Simulation summary

crystal; space group; functional; result
barium zirconium tin oxide Ba2ZrSnO6; Fm-3m, #225; DFT-r2SCAN; "depth of the electron polaron state below the conduction band minimum 1.89 eV; energy gain on self-trapping of an excess electron 0.55 eV; self-trapping energy EST of an electron polaron on a metal or metalloid atom 0.55 eV"
TiNbSbO6; P-1, #2; DFT-r2SCAN; "depth of the electron polaron state below the conduction band minimum 0.72 eV; energy gain on self-trapping of an excess electron 0.28 eV; self-trapping energy EST of an electron polaron on a metal or metalloid atom 0.28 eV"
CaTiO3; R-3; DFT-r2SCAN; "depth of the electron polaron state below the conduction band minimum 1.64 eV; energy gain on self-trapping of an excess electron 0.70 eV; Ti-centered electron polaron level depth 1.64 eV"
tin tungsten oxide SnWO4; Pnna, #52; DFT-r2SCAN; "depth of the electron polaron state below the conduction band minimum 1.11 eV; energy gain on self-trapping of an excess electron 0.24 eV"
lithium niobium oxide Li8Nb2O9; P-1, #2; DFT-r2SCAN; "depth of the electron polaron state below the conduction band minimum 1.31 eV; energy gain on self-trapping of an excess electron 0.41 eV; Nb-centered electron polaron level depth 1.31 eV"
copper cadmium vanadium oxide CuCdVO4; Cmcm, #63; DFT-r2SCAN; "depth of the electron polaron state below the conduction band minimum 0.69 eV; energy gain on self-trapping of an excess electron 0.27 eV; self-trapping energy EST of an electron polaron on a metal or metalloid atom 0.27 eV"
wolframite-type InVO4; P2/c; DFT-r2SCAN; "depth of the electron polaron state below the conduction band minimum 0.50 eV; energy gain on self-trapping of an excess electron 0.14 eV; self-trapping energy EST of an electron polaron on a metal or metalloid atom 0.14 eV"
Zn3V2O8; Cmce; DFT-r2SCAN; "depth of the electron polaron state below the conduction band minimum 1.32 eV; energy gain on self-trapping of an excess electron 0.53 eV; self-trapping energy EST of an electron polaron on a metal or metalloid atom 0.53 eV"